## LiMgF3 [#44]
r2SCAN meta-GGA results
E_f: -3.51 eV atom⁻¹

## K3BP2 [R-3m]
r²SCAN+rVV10 results
E_f: -0.52 eV atom⁻¹